DFT results

formula; symmetry; system; method; remark; result
Pb3Sn2S5(100) slab; C2/m, monoclinic; 10.6 Å thick; HLE16; -; ionization energy 6.1 eV
Sc2PtSn; -; (110)-oriented slab, around 9 Å in thickness, indices relative to the ordered structure's axes, outermost Sc exchanged for Y; r²SCAN; -; density of states within about 0.2 eV of the Fermi level 0.297 states/eV per atom
ordered CdSe0.5Te0.5; Pm, monoclinic; neutral missing Cd atom (site 4 of 6), supercell size: 24 atoms, reference: pure elements; r²SCAN; -; formation energy 3.3 eV
low-temperature orthorhombic sodium cyanide(001) slab; Pmmn, orthorhombic; 19.4 Å thick; HISS; -; electron affinity 1.9 eV
Nb3HfV2GeSi2; Amm2, orthorhombic; -; PBEsol; -; net magnetic moment 0.1 μB/atom
Y6PbGeC2; Fm-3m, cubic; -; PBEsol; -; volume 22 Å³/atom
Ta3WMn2(101) slab; P4/mmm, tetragonal; 11.7 Å thick; PBEsol; -; net magnetic moment 0.2 μB/atom
hexagonal perovskite barium nickelate; -; Zr on the Ni site, substitution level 1/6; r²SCAN; -; "lattice constant a 5.714 Å; lattice constant c 4.895 Å; mean distance from the doped site to its 6 nearest neighbours 2.086 Å; change in volume per atom 4.787 %"
Sr4PbS5(110) slab; I4/m, tetragonal; 20.0 Å thick; HSE06; -; "mean distance to the nearest neighbour 2.923 Å; distance between the film's outermost nuclei 18.87 Å; shortest distance between two atoms 2.811 Å"
Mn2AlZn; P4/mmm, tetragonal; -; rSCAN; doubtful; energy of mixing from MnAl and MnZn in the Pm-3m structure 9.572 meV/atom
Sr5BiAs2; Fmmm, orthorhombic; Sb on the As site, substitution level 1/8; HSE06; -; density of states within about 0.4 eV of the Fermi level 0.272 states/eV per atom
Ca2Pt5P2; P4/mmm; Hf substituting for Ca (16-fold site), 1 in 8; MGGAC; -; density of states within about 0.4 eV of the Fermi level 0.261 states/eV per atom
TcCl3 (technetium trichloride); C2/m, monoclinic; isolated sheet, 3-layer-thick film; r2SCAN+D3(BJ); -; "mean distance to the nearest neighbour 2.361 Å; height between the outermost atoms 15.28 Å; mean spacing of the layers 5.977 Å"
VFe2Pb3; Cmmm, orthorhombic; -; r²SCAN; -; volume 21 Å³/atom
Mg5ZnGa6(001) slab; Immm, orthorhombic; 19.0 Å thick; PBEsol; -; surface energy 0.8 J/m2
Rh4Ni3Ge(100) slab; I4/mmm, tetragonal; 3.8 Å thick; HSE03; -; "density of states within about 0.2 eV of the Fermi level 0.369 states/eV per atom; spin polarisation near the Fermi level -40.76 %; largest spin moment on one atom 1.411 μB"